* InGaZnO4 (amorphous), O atom (bonded to 1 Ga and 2 Zn; 1.67 Å from the defect) at interstitial H (charge -1; as a hydroxyl; nearest metals Zn at 2.4 Å, Ga at 2.5 Å, Ga at 2.7 Å, Zn at 2.9 Å and Zn at 2.9 Å): HSE06 on r²SCAN geometries (remark: such values missed their lab check; a learned potential made the glass; it may ionize in a larger cell; metals trap two of the electrons, and in HSE06 such forms are almost never as stable as charge +1) ¹⁷O NMR quadrupolar coupling parameter C_Q 4.05 MHz